Calculated properties

We ran rev-vdW-DF2 on IrPt4Pd3 (C2/m) and found that its DOS within ~0.4 eV of E$_{F}$ is 1.484 states/eV per atom. When Ba$_{4}$Ga (I4/m) is calculated with GGA-PBEsol, the DOS within ~0.4 eV of E$_{F}$ is 1.048 states/eV per atom.